DFT results

Crystal; Case; Method; Remark; Result
SiMe2Cl2 adsorbed on bare CoSi2(111), ending in a Si-Co-Si trilayer; not dissociated, surface concentration 0.91E14 cm-2; rev-vdW-DF2; "not checked against measurements; at best metastable, as a reacted form is lower in r2SCAN+rVV10"; adsorption energy (negative if bound) -0.40 eV
SiH4 on a Si(100)-(2×1) slab whose dimer atoms each carry one Br; not dissociated, surface concentration 0.85E14 cm-2; HSE06-D3//r²SCAN+rVV10; not checked against measurements; adsorption energy (negative if bound) -0.20 eV
C2H2 adsorbed on bare Rh(111); coverage 1.01 per nm², intact; vdW-DF2; the same calculation in r2SCAN+rVV10 missed its lab check; adsorption energy (negative if bound) -1.71 eV
CH3CH2OH on F/Mo(110) at an F precoverage of 10.7 atoms/nm²; 1.12 nm² surface supercell; rev-vdW-DF2; "this method missed its lab check on clean surfaces; the layer has a lower arrangement that the search missed"; "adsorption energy (negative if bound) -1.27 eV; change in adsorption energy from the clean surface (positive if weaker) -0.34 eV"